Task: estimate the HISS result for missing O atom with N added, near the boundary of amorphous HfO₂ on amorphous In₂O₃ (2.4 angstroms inside the In₂O₃ (amorphous) from interface 1) (remark: one site in one model; shallow levels aren't counted; includes a wider rearrangement of the stack; a more oxidized form may be more stable).
Answer: stable charge state at the VBM of amorphous In₂O₃ 5 e